First-principles data

Crystal; Symmetry; Case; Method; Mean density of states in a window of roughly ±0.2 eV centred on EF [states/eV per atom]
Ti₂Ru₃Al; P4/mmm; (1 1 0) facet, 8.6 Å thick layer; r2SCAN; 0.633